{"formula": "one Pd atom on free-standing monolayer graphene with a single C vacancy at 4% biaxial stretching", "case": "as adsorbed", "xc": "r2SCAN+rVV10", "remark": "this method missed its lab check", "atom–sheet distance, measured from the sheet's mid-plane [Å]": 1.01}
{"formula": "one Rh atom on free-standing graphene with a Stone-Wales defect", "case": "at the transition state for passing through", "xc": "r2SCAN+rVV10", "remark": "the atom heals the defect", "atom–sheet distance, measured from the sheet's mid-plane [Å]": 0.69, "net atomic charge of Rh from Bader analysis [e]": 0.50, "site-projected moment of Rh (Hirshfeld scheme) [Bohr magnetons]": 0.03, "net spin moment [Bohr magnetons]": 1, "minimum Rh–C distance [Å]": 1.85, "ΔE_def(sheet) [eV]": 8.08}
{"formula": "Li adatom on freestanding h-BN monolayer with one B vacancy and 3 O substituents on its rim", "case": "as adsorbed", "xc": "r2SCAN+rVV10", "remark": "this method missed its lab check", "atom–sheet distance, measured from the sheet's mid-plane [Å]": 1.20}
{"formula": "single Fe atom on freestanding monolayer h-BN with a tetravacancy (one N and its three nearest neighbours missing)", "case": "as adsorbed", "xc": "r2SCAN+rVV10", "remark": "this method missed its lab check", "atom–sheet distance, measured from the sheet's mid-plane [Å]": 0.06}
{"formula": "one Ag atom on free-standing monolayer graphene with a single C vacancy at 4% biaxial stretching", "case": "as adsorbed", "xc": "r2SCAN+rVV10", "remark": "this method missed its lab check", "atom–sheet distance, measured from the sheet's mid-plane [Å]": 1.35}
{"formula": "single P atom on freestanding 1L h-BN with one V_B defect", "case": "transition-state structure for through-plane transport", "xc": "r2SCAN+rVV10", "distance along the surface normal from the sheet mid-plane [Å]": 0.13, "net atomic charge of P from Bader analysis [e]": 2.10, "magnetic moment in the PAW sphere of P [μB]": 0.05, "distance from the guest P to the nearest N atom in the sheet [Å]": 1.65, "maximum displacement magnitude u_max among sheet atoms [Å]": 0.82, "energy cost of deforming the sheet [eV]": 0.52}
{"formula": "one Al atom on free-standing monolayer 1H-MoS2 with a 21.8° tilt boundary of pentagons and heptagons, with Mo-Mo bonds", "case": "at its deepest site", "xc": "r2SCAN+rVV10", "atom–sheet distance, measured from the sheet's mid-plane [Å]": 1.34, "net atomic charge of Al from Bader analysis [e]": 2.01, "site-projected moment of Al (Hirshfeld scheme) [Bohr magnetons]": 0.00, "net spin moment [Bohr magnetons]": 1, "minimum Al–S distance [Å]": 2.16, "minimum Al–Mo distance [Å]": 2.52}
{"formula": "one Ir atom on a free-standing octahedral (1T) PtS₂ monolayer missing one S atom from the upper face and a nearest S atom from the lower face", "case": "activated state for permeation through the membrane", "xc": "r2SCAN+rVV10", "atom–sheet distance, measured from the sheet's mid-plane [Å]": 0.55, "net atomic charge of Ir from Bader analysis [e]": 0.23, "site-projected moment of Ir (Hirshfeld scheme) [Bohr magnetons]": 0.51, "net spin moment [Bohr magnetons]": 1, "minimum Ir–S distance [Å]": 2.22, "minimum Ir–Pt distance [Å]": 2.42}